Calculated properties

We ran LAK on r2SCAN geometries on an O atom (bonded to 1 In, 1 Ga and 1 Zn; 3.67 Å from the defect) at an O vacancy (charge +2; the missing O was bonded to 2 In, 1 Ga and 1 Zn; nearest metals Ga at 2.2 Å, Zn at 2.4 Å, In at 2.4 Å, In at 3.0 Å and Zn at 3.4 Å) in glassy InGaZnO₄ (remark: such values missed their lab check; a learned potential made the glass; the sign means little, as η is near 1) and found that its ¹⁷O NMR quadrupolar coupling parameter C_Q is -4.52 MHz. When an O atom (bonded to 2 In and 1 Ga at 1.82 to 2.21 Å) in amorphous oxide with a metal composition of In:Ga:Zn = 3:1:1 (quenched sample no. 4, free of defects) is calculated with DFT (r2SCAN) (remark: such values missed their lab check; a learned potential made the glass; the sign means little, as η is near 1), the ¹⁷O NMR quadrupolar coupling parameter C_Q is -2.85 MHz and the quadrupolar asymmetry parameter η_Q is 0.99. We ran HSE06 on r2SCAN geometries on an O atom (bonded to 4 In; to 3 In without the defect; 3.51 Å from the defect) at interstitial H (charge -1; as a hydroxyl; nearest metals In at 2.7 Å, In at 2.9 Å, In at 2.9 Å, In at 3.0 Å and In at 3.2 Å) in amorphous In2O3 (remark: such values missed their lab check; a learned potential made the glass; the structure isn't a minimum in HSE06; it may ionize in a larger cell; metals trap two of the electrons, and in HSE06 such forms are almost never as stable as charge +1; includes a lasting rearrangement of the glass) and found that its ¹⁷O NMR quadrupolar coupling parameter C_Q is -3.30 MHz. We ran LAK on r2SCAN geometries on an O atom (bonded to 1 Ga and 3 Zn at 1.90 to 2.09 Å) in amorphous oxide with a metal composition of In:Ga:Zn = 1:3:6 (quenched sample no. 4, free of defects) (remark: such values missed their lab check; a learned potential made the glass) and found that its ¹⁷O NMR quadrupolar coupling parameter C_Q is -1.95 MHz.